[HSE03] cubic zirconium carbide, boron atom occupying a carbon lattice site (B_C), substituted fraction x = 1/16: DOS near EF (about ±0.4 eV) = 0.154 states/eV per atom